First-principles data

- AlB3N3P (Amm2): SCAN volume 8.6 Å3/atom
- Hf4Co2Cu (R-3m), +1.2% uniaxial strain along [0001]: DFT (PBEsol) volume 17.1 Å3/atom
- Zn4SeSTe2 (Fmm2): Stillinger-Weber (force field) volume 24.9 Å3/atom
- YFeIrSi2 (I-4m2), -2% biaxial strain in the (001) plane: r2SCAN+rVV10 volume 15.2 Å3/atom
- Ag2CuGa2 (C2/m): SOGGA volume 15.0 Å3/atom
- MgHfN2 (I41/amd): DFT (PBEsol) volume 11.1 Å3/atom
- ordered AlP0.5Sb0.5 (I-42d), -0.8% [100] uniaxial strain: DFT (r2SCAN) volume 24.5 Å3/atom
- TiMnCo4 (F-43m): DFT (PBEsol) volume 11.6 Å3/atom
- TaMo5W3 (Imm2): DFT (PBEsol) volume 15.6 Å3/atom
- HfTi3C3Si (R3m), -0.5% [0001] uniaxial strain: DFT (PBEsol) volume 12.0 Å3/atom
- Sr3RuFe2O9 (P4/mmm): SevenNet-0 (machine-learned potential) volume 12.3 Å3/atom
- Sc4ZrN5 (I4/m): PET-OMAD-S (machine-learned potential) volume 11.2 Å3/atom